Calculations on Ba4SbTe2I [I4/mmm] with DFT (r2SCAN) yield a formation energy from the elements of -1.9 eV per atom.
Calculations on CSe2 (carbon diselenide) [R-3m] with rVV10 yield a C44 of 1.41 GPa.